{"formula": "Sr₄Te₃Se", "sg": "Pm3̄m, cubic", "xc": "rSCAN", "remark": "doubtful: it includes the strain energy of another functional's geometry", "enthalpy of mixing ΔH_mix from the Fm3̄m end members SrTe and SrSe [meV atom⁻¹]": 30.08}